First-principles data

We ran r²SCAN on an O atom (bonded to 2 Ga and 1 Zn; 3.81 Å from the defect) at interstitial H (charge -1; as a hydroxyl; nearest metals Ga at 2.3 Å, Zn at 2.5 Å, Ga at 2.7 Å, Zn at 2.8 Å and Ga at 2.9 Å) in gallium zinc oxide (amorphous, 2 Ga per 1 Zn) (remark: such values missed their lab check; a learned potential made the glass; metals trap two of the electrons) and found that its quadrupole coupling C_Q of ¹⁷O is 5.00 MHz and its field-gradient asymmetry η is 0.44.
When an O atom (bonded to 2 Ga and 1 Zn; 3.59 Å from the defect) at interstitial H (charge -1; as a hydroxyl; nearest metals Ga at 2.4 Å, Ga at 2.7 Å, Ga at 2.7 Å, In at 2.7 Å and In at 2.8 Å) in amorphous phase of In-Ga-Zn-O with 1:3:2 cation stoichiometry is calculated with LAK on r2SCAN geometries (remark: such values missed their lab check; a learned potential made the glass; metals trap two of the electrons, and in HSE06 such forms are almost never as stable as charge +1), the quadrupole coupling C_Q of ¹⁷O is 4.97 MHz.
We ran HSE06 on r2SCAN geometries on an O atom (bonded to 3 Ga; 3.62 Å from the defect) at interstitial H (charge -1; as H on metal; nearest metals Ga at 1.6 Å, Ga at 2.3 Å, Ga at 2.4 Å, Ga at 2.9 Å and In at 3.2 Å) in indium gallium oxide (amorphous, 1 In per 5 Ga) (remark: such values missed their lab check; a learned potential made the glass; usually not the lowest form at this charge) and found that its quadrupole coupling C_Q of ¹⁷O is 5.20 MHz.
When an O atom (bonded to 4 In; 3.83 Å from the defect) at interstitial H (charge +1; as a hydroxyl; nearest metals In at 2.4 Å, In at 2.7 Å, In at 2.8 Å, In at 2.9 Å and In at 3.7 Å) in glassy In2O3 is calculated with HSE06 on r2SCAN geometries (remark: such values missed their lab check; a learned potential made the glass), the quadrupole coupling C_Q of ¹⁷O is 2.14 MHz.
We ran HSE06 on r2SCAN geometries on an O atom (bonded to 4 Zn; 3.16 Å from the defect) at an O vacancy holding two H (charge +2; as one H on metal and a hydroxyl; the missing O was bonded to 4 Zn; nearest metals Zn at 1.8 Å, Zn at 1.9 Å, Zn at 2.1 Å, Zn at 2.4 Å and Zn at 3.4 Å) in gallium zinc oxide (amorphous, 1 Ga per 2 Zn) (remark: such values missed their lab check; a learned potential made the glass; the sign means little, as η is near 1) and found that its quadrupole coupling C_Q of ¹⁷O is 2.29 MHz.
When an O atom (bonded to 2 In and 2 Zn; 2.73 Å from the defect) at an O vacancy holding one H (charge -1; as H on metal; the missing O was bonded to 1 In, 1 Ga and 1 Zn; nearest metals Ga at 1.5 Å, Zn at 1.7 Å, In at 2.3 Å, Zn at 3.0 Å and Zn at 3.3 Å) in low-density a-InGaZnO4 (ρ = 5.24 g/cm³) is calculated with r²SCAN (remark: such values missed their lab check; a learned potential made the glass; it may ionize in a larger cell; metals trap two of the electrons, and in HSE06 such forms are almost never as stable as charge +1; the sign means little, as η is near 1), the quadrupole coupling C_Q of ¹⁷O is -2.04 MHz and the field-gradient asymmetry η is 0.94.
When an O atom (neighbours Zn at 1.91 Å (which has 4 O), Zn at 1.99 Å (4 O), Zn at 2.02 Å (5 O), Zn at 2.03 Å (4 O); 3.3 Å from the defect) at an O vacancy (charge 0; the missing O was bonded to 2 Ga and 1 Zn; nearest metals Ga at 1.3 Å, Ga at 1.5 Å, Zn at 2.6 Å, Zn at 3.1 Å and Zn at 3.1 Å) in amorphous Ga-Zn oxide (Ga:Zn = 1:5) is calculated with r²SCAN (remark: such values missed their lab check; a learned potential made the glass), the quadrupole coupling C_Q of ¹⁷O is -1.77 MHz and the field-gradient asymmetry η is 0.79.
When an O atom (bonded to 3 Ga and 1 Zn; to 2 Ga and 1 Zn without the defect; 2.22 Å from the defect) at an O vacancy holding one H (charge +1; as H on metal; the missing O was bonded to 3 Ga; nearest metals Ga at 1.6 Å, Ga at 1.9 Å, Ga at 2.3 Å, Ga at 3.2 Å and Ga at 3.6 Å) in amorphous Ga-Zn oxide (Ga:Zn = 5:1) is calculated with LAK on r2SCAN geometries (remark: such values missed their lab check; a learned potential made the glass; includes a lasting rearrangement of the glass), the quadrupole coupling C_Q of ¹⁷O is 4.00 MHz.
We ran r²SCAN on an O atom (bonded to 2 In, 1 Ga and 1 Zn at 1.82 to 2.40 Å) in amorphous phase of In-Ga-Zn-O with 2:1:2 cation stoichiometry (defect-free, melt-quenched sample 7) (remark: such values missed their lab check; a learned potential made the glass) and found that its quadrupole coupling C_Q of ¹⁷O is -3.16 MHz and its field-gradient asymmetry η is 0.87.
When an O atom (bonded to 3 Ga; 2.65 Å from the defect) at an O vacancy holding two H (charge 0; as two H on metals; the missing O was bonded to 2 In and 2 Ga; nearest metals Ga at 2.0 Å, Ga at 2.0 Å, In at 2.6 Å, In at 2.6 Å and Ga at 3.5 Å) in indium gallium oxide (amorphous, 2 In per 1 Ga) is calculated with LAK on r2SCAN geometries (remark: such values missed their lab check; a learned potential made the glass), the quadrupole coupling C_Q of ¹⁷O is 4.40 MHz.
When an O atom (bonded to 2 In and 1 Zn; to 2 In and 2 Zn without the defect; 2.83 Å from the defect) at an O vacancy holding one H (charge +1; as H on metal; the missing O was bonded to 3 In and 1 Zn; nearest metals Zn at 1.8 Å, In at 2.2 Å, In at 2.3 Å, In at 2.8 Å and In at 2.9 Å) in amorphous In-Zn oxide (In:Zn = 1:1) is calculated with HSE06 on r2SCAN geometries (remark: such values missed their lab check; a learned potential made the glass), the quadrupole coupling C_Q of ¹⁷O is -5.13 MHz.
When an O atom (bonded to 1 In and 2 Ga; 2.84 Å from the defect) at an O vacancy (charge 0; the missing O was bonded to 3 Ga; nearest metals Ga at 1.2 Å, Ga at 1.7 Å, Ga at 3.0 Å, Zn at 3.1 Å and Ga at 3.5 Å) in amorphous phase of In-Ga-Zn-O with 1:4:1 cation stoichiometry is calculated with r²SCAN (remark: such values missed their lab check; a learned potential made the glass), the quadrupole coupling C_Q of ¹⁷O is 4.81 MHz and the field-gradient asymmetry η is 0.17.